Computed values

amorphous In-Ga oxide (In:Ga = 2:1), Ga atom (neighbours O at 1.85, 1.90 and 1.98 Å; H at 1.57 Å; nearest metal Ga at 3.10 Å; 1.57 Å from the defect) at interstitial H (charge -1; as H on metal; nearest metals Ga at 1.6 Å, In at 2.5 Å, In at 2.8 Å, In at 3.0 Å and Ga at 3.2 Å) by r2SCAN ΔSCF (remark: not checked against measurements; a learned potential made the glass; usually not the lowest form at this charge; without the cell's charged background, about 0.2 eV higher per unit of positive charge) => XPS chemical shift ΔE$_b$ of the Ga 2p level relative to its mean in the defect-free film -0.32 eV
amorphous In-Ga-Zn oxide (In:Ga:Zn = 1:3:2), Ga atom (neighbours O at 1.81, 1.83, 1.91 and 1.95 Å; nearest metal Zn at 2.96 Å; 3.86 Å from the defect) at interstitial H (charge +1; as a hydroxyl; nearest metals Ga at 2.3 Å, Ga at 2.4 Å, Zn at 2.5 Å, Zn at 2.9 Å and Ga at 3.1 Å) by r2SCAN ΔSCF (remark: not checked against measurements; a learned potential made the glass; includes a lasting rearrangement of the glass; without the cell's charged background, about 0.2 eV higher per unit of positive charge) => XPS chemical shift ΔE$_b$ of the Ga 2p level relative to its mean in the defect-free film 0.37 eV